DFT results

Crystal; Case; Method; Remark; Principal ¹³C hyperfine coupling constant of smallest magnitude [MHz]; Intermediate-magnitude principal value of the ¹³C hyperfine tensor [MHz]; Largest-magnitude principal component of the carbon-13 HFC tensor [MHz]; Core contribution to A_iso(¹³C) [MHz]
cubic diamond (carbon); C self-interstitial neighboring a substitutional Be impurity, charge -1, spin 1/2, about C1 symmetry, nucleus: C with 3 C at 1.25 to 1.45 Å and 1 Be at 1.82 Å, part of the defect, 1.25 Å from the atom with the most spin; HSE06; this charge is never the stable one; -19.8; -24.3; -43.9; 8.97